First-principles data

Task: estimate the HSE06 result for Ga3B3As4Sb2 in No. 156 (on the lattice of Al3B3As4Sb2) (remark: doubtful).
Answer: computed band gap 0.40 eV

Task: estimate the AK13 result for γ-InSe (+1.5% shear strain between [1-100] and [0001]).
Answer: computed band gap 1.64 eV
Experiment gives unstrained InSe (γ, R3m) a band gap of 1.29 eV.